First-principles data

We ran PET-OMat-S (machine-learned potential) on orthorhombic PtAg3Cu4 (Pmm2) and found that its lowest Γ-point phonon frequency excluding acoustic modes (imaginary reported as negative) is 82.29 1/cm.